{"formula": "As4Te3S3", "sg": "Cm", "case": "+2.4% biaxial strain in the (001) plane", "xc": "HSE06+D3", "cell length a [angstrom]": 14.21, "lattice parameter b [angstrom]": 3.860, "c-axis length [angstrom]": 9.606, "mass density [g/cm3]": 4.936, "average nearest-neighbor distance [angstrom]": 2.448, "shortest Te–neighbor distance in the first coordination shell [angstrom]": 2.663}
{"formula": "V3Fe", "sg": "Pm-3n", "case": "on the lattice of V3Rh", "xc": "PBEsol", "magnetic moment per atom [μ_B/atom]": 0.00}